Computed values

At the r2SCAN+rVV10 level, initially unpassivated GaAs(110) with hydrogen adsorbed to an areal density of 1.5 atoms/nm² (1.35 nm² supercell) (remark: from a provisional projection) shows a back-bond strength as mean ICOHP before modification, As–Ga bonds that stay intact at surface As bonding to 1 added H of -5.25 eV and a bond-averaged ICOHP for intact back bonds from surface As with 1 added H to neighboring Ga, after modification of -4.75 eV.